Ti4InN2S (P-6m2); SevenNet-l3i5 (machine-learned potential); E$_{form}$ -1.4 eV atom⁻¹
Ag$_{2}$GaBS$_{4}$ (I-4); LDA; E$_{form}$ -0.5 eV atom⁻¹